Crystal, Symmetry, Theory, Relative energy vs. the R3̄c polymorph [meV per atom]
cubic perovskite RbPbCl3, Pm-3m, DFT (PBEsol), 33.92